Calculated properties

When gaseous SeOF (name: fluorooxoselenium) is calculated with CCSD(T)//ωB97X-D3(BJ) (remark: not checked against measurements), the vertical ionization energy is 9.82 eV, the adiabatic ionization energy is 9.73 eV, the vertical electron affinity is 1.51 eV and the anion vertical detachment energy is 1.95 eV.
When gaseous AlMe2(CH2SiMe3) (name: dimethyl(trimethylsilylmethyl)aluminium) is calculated with B2GP-PLYP-D3(BJ)//ωB97X-D3(BJ), the vertical ionization energy is 9.01 eV and the adiabatic ionization energy is 8.20 eV.
When gaseous GeMe3(OiPr) (name: isopropoxytrimethylgermane) is calculated with r2SCAN-D4//ωB97X-D3(BJ) (remark: not checked against measurements), the vertical ionization energy is 8.64 eV and the adiabatic ionization energy is 8.37 eV.
We ran CCSD(T)//ωB97X-D3(BJ) on gaseous MgH(NEtMe) (name: (ethylmethylamido)hydridomagnesium) (remark: not checked against measurements) and found that its vertical ionization energy is 7.53 eV, its adiabatic ionization energy is 7.27 eV, its adiabatic electron affinity is 0.21 eV and its anion vertical detachment energy is 0.86 eV.
We ran r2SCAN-D4//ωB97X-D3(BJ) on gaseous GeFBr3 (name: tribromofluorogermane) (remark: this method's mean absolute error is over its lab check's limit) and found that its vertical ionization energy is 10.47 eV.
We ran B2GP-PLYP-D3(BJ)//ωB97X-D3(BJ) on gaseous InClI2 (name: chlorodiiodoindium) (remark: not checked against measurements) and found that its vertical ionization energy is 9.83 eV, its adiabatic ionization energy is 9.45 eV and its adiabatic electron affinity is 2.39 eV.
We ran ωB97M-V//ωB97X-D3(BJ) on gaseous SbEt3 (name: triethylantimony) (remark: not checked against measurements) and found that its vertical ionization energy is 8.02 eV and its adiabatic ionization energy is 7.55 eV.
We ran ωB97M-V//ωB97X-D3(BJ) on gaseous SO(OH) (name: hydroxooxosulfur) (remark: not checked against measurements) and found that its vertical ionization energy is 9.13 eV, its adiabatic ionization energy is 8.75 eV, its vertical electron affinity is 0.56 eV, its adiabatic electron affinity is 1.01 eV and its anion vertical detachment energy is 1.30 eV.
We ran ωB97M-V//ωB97X-D3(BJ) on gaseous PF2Cl (name: chlorodifluorophosphine) and found that its vertical ionization energy is 11.36 eV.
When gaseous GeEt (name: ethylgermanium) is calculated with B2GP-PLYP-D3(BJ)//ωB97X-D3(BJ) (remark: not checked against measurements), the vertical ionization energy is 6.93 eV, the adiabatic ionization energy is 6.82 eV, the vertical electron affinity is 0.76 eV, the adiabatic electron affinity is 0.80 eV and the anion vertical detachment energy is 0.84 eV.
We ran ωB97M-V//ωB97X-D3(BJ) on gaseous ZrF4(OMe2) (name: (dimethyl ether)tetrafluorozirconium) (remark: not checked against measurements) and found that its vertical ionization energy is 11.66 eV and its adiabatic ionization energy (the cation is in loosely held pieces) is 10.32 eV.
When gaseous BaMe2 (name: dimethylbarium) is calculated with B2GP-PLYP-D3(BJ)//ωB97X-D3(BJ) (remark: not checked against measurements), the vertical ionization energy is 6.78 eV, the adiabatic ionization energy is 6.19 eV, the vertical electron affinity is 0.49 eV, the adiabatic electron affinity is 0.57 eV and the anion vertical detachment energy is 0.57 eV.
When gaseous V(NH2)3 (name: triamidovanadium) is calculated with PBE0-D3(BJ)//ωB97X-D3(BJ) (remark: not checked against measurements), the vertical ionization energy is 7.51 eV, the adiabatic ionization energy is 6.90 eV, the adiabatic electron affinity is 0.44 eV and the anion vertical detachment energy is 1.00 eV.
When gaseous NCl2 (name: nitrogen dichloride) is calculated with r2SCAN-D4//ωB97X-D3(BJ) (remark: not checked against measurements), the vertical ionization energy is 10.17 eV, the adiabatic ionization energy is 10.06 eV, the vertical electron affinity is 1.39 eV, the adiabatic electron affinity (the anion is in loosely held pieces) is 2.12 eV and the anion vertical detachment energy (the anion is in loosely held pieces) is 3.99 eV.
When gaseous As(OMe) (name: methoxoarsenic) is calculated with PBE0-D3(BJ)//ωB97X-D3(BJ) (remark: not checked against measurements), the vertical ionization energy is 8.30 eV, the adiabatic ionization energy is 8.07 eV, the vertical electron affinity is 0.72 eV, the adiabatic electron affinity is 0.84 eV and the anion vertical detachment energy is 0.90 eV.
We ran PBE0-D3(BJ)//ωB97X-D3(BJ) on gaseous InBr3(PMe3) (name: tribromo(trimethylphosphine)indium) (remark: not checked against measurements) and found that its vertical ionization energy is 9.08 eV, its adiabatic ionization energy (the cation is in loosely held pieces) is 8.61 eV, its adiabatic electron affinity is 1.49 eV and its anion vertical detachment energy is 2.61 eV.
We ran ωB97M-V//ωB97X-D3(BJ) on gaseous SbH2(NEtMe) (name: (ethylmethylamido)dihydridoantimony) (remark: not checked against measurements) and found that its vertical ionization energy is 8.12 eV.
We ran r2SCAN-D4//ωB97X-D3(BJ) on gaseous Ru(allyl)I(CO)3 (name: (allyl)tricarbonyliodoruthenium) (remark: not checked against measurements) and found that its vertical ionization energy is 8.21 eV, its adiabatic ionization energy is 7.98 eV and its adiabatic electron affinity (the anion is rearranged) is 1.47 eV.
We ran PBE0-D3(BJ)//ωB97X-D3(BJ) on gaseous LaCl2(NEtMe) (name: dichloro(ethylmethylamido)lanthanum) (remark: not checked against measurements) and found that its vertical ionization energy is 8.14 eV, its adiabatic ionization energy is 7.41 eV, its vertical electron affinity is 0.91 eV, its adiabatic electron affinity is 0.96 eV and its anion vertical detachment energy is 1.12 eV.
We ran PBE0-D3(BJ)//ωB97X-D3(BJ) on gaseous IrCl(NH2) (name: amidochloroiridium) (remark: not checked against measurements; a ground state's spin is unsure) and found that its vertical ionization energy is 8.80 eV, its adiabatic ionization energy is 8.65 eV, its vertical electron affinity is 1.79 eV and its adiabatic electron affinity is 2.14 eV.
When gaseous CClBr3 (name: tribromochloromethane) is calculated with CCSD(T)//ωB97X-D3(BJ), the vertical ionization energy is 10.43 eV.
We ran B2GP-PLYP-D3(BJ)//ωB97X-D3(BJ) on gaseous CH3CCl3 (name: 1,1,1-trichloroethane) and found that its vertical ionization energy is 11.02 eV.
When gaseous Zr(NMe2)(OH)2 (name: (dimethylamido)dihydroxozirconium) is calculated with r2SCAN-D4//ωB97X-D3(BJ) (remark: not checked against measurements), the vertical ionization energy is 5.97 eV, the adiabatic ionization energy is 5.88 eV and the vertical electron affinity is -0.01 eV.
When gaseous GeMe3(iPr) (name: isopropyltrimethylgermane) is calculated with PBE0-D3(BJ)//ωB97X-D3(BJ) (remark: not checked against measurements), the vertical ionization energy is 9.02 eV and the adiabatic ionization energy is 8.02 eV.
We ran r2SCAN-D4//ωB97X-D3(BJ) on gaseous SeF5 (name: selenium pentafluoride) (remark: not checked against measurements) and found that its vertical ionization energy is 12.11 eV, its adiabatic ionization energy is 10.94 eV, its vertical electron affinity is 3.75 eV and its anion vertical detachment energy is 5.60 eV.
When gaseous SiF3(NEtMe) (name: (ethylmethylamino)trifluorosilane) is calculated with ωB97M-V//ωB97X-D3(BJ) (remark: not checked against measurements), the vertical ionization energy is 9.40 eV and the adiabatic ionization energy is 8.80 eV.
We ran ωB97M-V//ωB97X-D3(BJ) on gaseous MnH (name: manganese monohydride) (remark: not checked against measurements; a ground state's spin is unsure) and found that its vertical ionization energy is 7.06 eV, its adiabatic ionization energy is 6.97 eV, its vertical electron affinity is 0.90 eV and its adiabatic electron affinity is 0.93 eV.
We ran B2GP-PLYP-D3(BJ)//ωB97X-D3(BJ) on gaseous Ta(NtBu)(NH2)3 (name: triamido(tert-butylimido)tantalum) (remark: not checked against measurements) and found that its vertical ionization energy is 8.62 eV and its adiabatic ionization energy is 7.83 eV.
We ran CCSD(T)//ωB97X-D3(BJ) on gaseous HNO3 (name: nitric acid) and found that its vertical ionization energy is 12.53 eV.
We ran B2GP-PLYP-D3(BJ)//ωB97X-D3(BJ) on gaseous ClOF (name: fluorooxochlorine) (remark: not checked against measurements) and found that its vertical ionization energy is 10.97 eV, its adiabatic ionization energy is 10.80 eV, its vertical electron affinity is 0.45 eV, its adiabatic electron affinity is 3.00 eV and its anion vertical detachment energy is 4.20 eV.
When gaseous ZrHCl2 (name: dichlorohydridozirconium) is calculated with CCSD(T)//ωB97X-D3(BJ) (remark: not checked against measurements), the vertical ionization energy is 8.02 eV, the adiabatic ionization energy is 7.65 eV and the vertical electron affinity is 1.12 eV.
We ran PBE0-D3(BJ)//ωB97X-D3(BJ) on gaseous Cl2 (name: chlorine) and found that its vertical ionization energy is 11.38 eV and its adiabatic ionization energy is 11.26 eV.